formula & system & method & remark & Gibbs energy of the reactant complex relative to the separated reactants (25 °C) [kJ/mol] & Gibbs energy of the transition state relative to the separated reactants (Ge-F forms, Ge-Ge breaks and 4 H transfers, 25 °C) [kJ/mol] \\
\hline
aqueous cleavage of the Ge-Ge bond of GeH3-GeH3 (a cluster model of germanium) by HF & 3 more waters included explicitly, 1 mol dm⁻³ etchant, proceeds directly with no adduct & PBE0-D3(BJ)/SMD//B3LYP-D4 & this method missed its lab check & 25.6 & 158.0 \\